DFT results

## Eu5W2B6 [R-3m]
PBE+U results
largest spin moment on one atom: 6.920 μB

## La3FeO6 [Cmc21]
PBEsol+SOC results
largest spin moment on one atom: 3.747 μB
largest orbital moment on one atom, in size: 0.018 μB